Simulation summary

| formula | space group | system | method | highest power factor over relaxation time (300 K) [×10¹⁰ W/(m K² s)] | highest power factor over relaxation time (600 K) [×10¹⁰ W/(m K² s)] | highest power factor over relaxation time (900 K) [×10¹⁰ W/(m K² s)] |
|---|---|---|---|---|---|---|
| C2H3AgN4 | C2/c | holes | HSE06 + SOC | 13 | 13 | 12 |
| Mg3Nb2O8 | C2/m | holes | r2SCAN + SOC | 23 | 31 | 32 |